According to EAM (force field), Au7Fe (I4/mmm) (+2% strain along the [110] axis, no transverse cell relaxation) has a strain energy of 3.996 meV atom⁻¹ and a stress along the uniaxial loading direction (positive for tension) of 3.871 GPa.

At the GGA-PBEsol level, ordered Al1.5Ga0.5O3 (Cm) ((010) plane strained biaxially by -4.5%, remaining dimensions unchanged) shows a strain energy of 61.56 meV atom⁻¹ and a mean in-plane normal stress in the tension-positive convention of -24.48 GPa.

At the GGA-PBEsol level, ordered In0.625Al0.375P0.875As0.125 (Cm) (biaxial ε∥ = -3%, (001) plane) shows a strain energy of 14.10 meV atom⁻¹ and a mean in-plane normal stress in the tension-positive convention of -3.258 GPa.

According to PET-MAD-S 1.6 (machine-learned potential), TiPtSi2 (Pmn21) (+2% biaxial strain in the (001) plane) has a strain energy of 9.106 meV atom⁻¹ and a mean in-plane normal stress in the tension-positive convention of 4.539 GPa.

At the PET-OMat-S (machine-learned potential) level, Pt2Co3Mn3 (P-4m2) (+1% strain along the [001] axis, no transverse cell relaxation) shows a strain energy of 0.940 meV atom⁻¹ and a stress along the uniaxial loading direction (positive for tension) of 2.054 GPa.

According to PET-OMat-S (machine-learned potential), Nb2ZrPb3O9 (P4/mmm) (biaxial ε∥ = +1%, (001) plane) has a strain energy of 2.875 meV atom⁻¹ and a mean in-plane normal stress in the tension-positive convention of 3.183 GPa.

According to r2SCANh, Cu2InAlSe4 (I-4) (+3% uniaxial strain along [100]) (remark: doubtful: it includes the strain energy of another functional's geometry) has a strain energy of 1.976 meV atom⁻¹.

According to r²SCAN, AlTi2Hf2N3 (P63/mmc) ((0001) plane strained biaxially by +2%, remaining dimensions unchanged) (remark: doubtful) has a strain energy of 14.13 meV atom⁻¹.

At the GGA-PBE level, Ti2PbSrO6 (I4mm) (-0.75% [100] uniaxial strain) shows a strain energy of -0.095 meV atom⁻¹ and a stress along the uniaxial loading direction (positive for tension) of -0.267 GPa.

At the PET-OMat-S (machine-learned potential) level, Sc2In2GaN5 (R3m) (+1% uniaxial strain along [0001]) shows a strain energy of 1.170 meV atom⁻¹ and a stress along the uniaxial loading direction (positive for tension) of 3.241 GPa.

At the GFN1-xTB (tight binding) level, Ti3MoCN3 (Amm2) (-2% biaxial strain in the (001) plane) shows a strain energy of 7.466 meV atom⁻¹ and a mean in-plane normal stress in the tension-positive convention of -6.942 GPa.

At the PET-OMAD-S (machine-learned potential) level, MoW2GeSi5 (Fmm2) ((001) plane strained biaxially by +2.4%, remaining dimensions unchanged) shows a strain energy of 22.28 meV atom⁻¹ and a mean in-plane normal stress in the tension-positive convention of 10.47 GPa.